crystal & symmetry & case & functional & remark & result \\
\hline
BeZr & Cmcm & - & PBEsol+SOC & - & N(E) within ~0.2 eV of E$_{F}$ 1.354 states/eV per atom; Fermi velocity averaged over the Fermi surface 2.654 10⁵ m/s \\
Bi2Te3-type In2Te3 & R-3m & - & LDA & without LO-TO splitting & highest Γ-point phonon frequency 146 cm-1 \\
Ca$_{2}$Cu$_{4}$Te$_{3}$Se & Cm & external pressure of 3 GPa & HSE06 & - & maximum distance from Cu to its first-shell neighbors 2.865 angstrom; ΔV/V -4.887 % \\
MoPtNi2 & Pmm2 & - & mTASK & - & N(E) within ~0.2 eV of E$_{F}$ 1.025 states/eV per atom; Fermi velocity averaged over the Fermi surface 2.891 10⁵ m/s \\